compound; space group; case; method; largest screened d-shell local moment in the paramagnetic phase [μB]; largest instantaneous d-shell moment m_inst [μB]
NaCr5Se8; C2/m; -; PBEsol+DMFT; 3.215; 3.422
YFe2Ge2; I4/mmm; -; PBEsol+DMFT; 0.626; 1.836
Cs2Ni3S4; P63/mmc; bromine on the sulfur site (BrS) (site 1 of 2), on 1 of 16 sublattice sites; PBEsol+DMFT; 0.237; 1.002
SrCuCo2F8; Cmmm; (010)-oriented surface, 10.8 Å thick; PBEsol+DMFT; 2.935; 2.946